Computed values

## tetragonal hafnium oxide
AM05 results
remark: doubtful: it includes the strain energy of another functional's geometry
energy relative to the Pca21 phase: 24.30 meV/atom